DFT results

DD-r2SCANH predicts that Li2MgSiO4 (I-4, no. 82) has a calculated band gap of 9.19 eV. HSE06 gives Tl2Ag2SiS4 (Fddd) a calculated band gap of 2.09 eV. r²SCAN gives LiAlO2 (P3_121, no. 152) a calculated band gap of 5.70 eV. HSE06 predicts that Rb2NaLuBr6 (P21/c) has a calculated band gap of 5.58 eV.